Simulation summary

Task: estimate the MACE-MPA-0 (machine-learned potential) result for SrAuZnGa (R3m, no. 160).
Answer: polycrystalline shear modulus in the Voigt-Reuss-Hill approximation 20.07 GPa, Hill Young's modulus E<sub>H</sub> 52.59 GPa, c<sub>11</sub> 91.50 GPa, c<sub>12</sub> 49.92 GPa, c<sub>13</sub> 20.20 GPa and c<sub>33</sub> 66.61 GPa

Q: What does GFN1-xTB (tight binding) give for Sn<sub>2</sub>GeSi<sub>9</sub> (P3m1, no. 156)?
A: The polycrystalline shear modulus in the Voigt-Reuss-Hill approximation is 32.90 GPa, the Hill Young's modulus E<sub>H</sub> is 86.21 GPa, the c<sub>11</sub> is 122.7 GPa, the c<sub>12</sub> is 52.95 GPa, the c<sub>13</sub> is 44.29 GPa and the c<sub>33</sub> is 154.1 GPa.

Task: estimate the MACE-MPA-0 (machine-learned potential) result for Ru<sub>2</sub>Pt<sub>3</sub>Ag (P4/mmm, no. 123).
Answer: polycrystalline shear modulus in the Voigt-Reuss-Hill approximation 93.76 GPa, Hill Young's modulus E<sub>H</sub> 245.6 GPa, c<sub>11</sub> 408.9 GPa, c<sub>12</sub> 105.8 GPa, c<sub>13</sub> 159.8 GPa and c<sub>33</sub> 281.0 GPa

Task: estimate the PET-OMAD-S (machine-learned potential) result for CdCaTe<sub>2</sub> (P4/mmm, no. 123).
Answer: polycrystalline shear modulus in the Voigt-Reuss-Hill approximation 21.91 GPa, Hill Young's modulus E<sub>H</sub> 56.36 GPa, c<sub>11</sub> 73.10 GPa, c<sub>12</sub> 40.00 GPa, c<sub>13</sub> 19.26 GPa and c<sub>33</sub> 91.98 GPa

Task: estimate the r2SCAN result for Be<sub>3</sub>N<sub>2</sub> (P6<sub>3</sub>/mmc, no. 194).
Answer: polycrystalline shear modulus in the Voigt-Reuss-Hill approximation 186.5 GPa, Hill Young's modulus E<sub>H</sub> 436.2 GPa, c<sub>11</sub> 492.8 GPa, c<sub>12</sub> 125.8 GPa and c<sub>13</sub> 75.58 GPa

Q: What does PET-OMat-S (machine-learned potential) give for TiFeCuIn (F-43m, no. 216) (remark: not the ground state)?
A: The polycrystalline shear modulus in the Voigt-Reuss-Hill approximation is 46.99 GPa, the Hill Young's modulus E<sub>H</sub> is 124.3 GPa, the c<sub>11</sub> is 148.9 GPa, the c<sub>12</sub> is 100.3 GPa, the c<sub>44</sub> is 72.93 GPa and the Poisson's ratio ν<sub>H</sub> in the Hill approximation is 0.322.

Q: What does MACE-MPA-0 (machine-learned potential) give for Zn<sub>2</sub>HfSnO<sub>6</sub> (P2<sub>1</sub>/c, no. 14)?
A: The polycrystalline shear modulus in the Voigt-Reuss-Hill approximation is 83.06 GPa, the Hill Young's modulus E<sub>H</sub> is 215.5 GPa, the highest Γ-point phonon frequency of the simulation cell is 703.7 cm-1, the Poisson's ratio ν<sub>H</sub> in the Hill approximation is 0.297, the speed of sound (longitudinal, polycrystalline) is 6.167 km s⁻¹ and the S-wave velocity of the polycrystalline material is 3.314 km s⁻¹.

Task: estimate the PBEsol result for BaMg<sub>2</sub>O<sub>3</sub> (Immm, no. 71).
Answer: polycrystalline shear modulus in the Voigt-Reuss-Hill approximation 66.81 GPa, Hill Young's modulus E<sub>H</sub> 168.0 GPa, Poisson's ratio ν<sub>H</sub> in the Hill approximation 0.257, speed of sound (longitudinal, polycrystalline) 6.427 km s⁻¹ and S-wave velocity of the polycrystalline material 3.674 km s⁻¹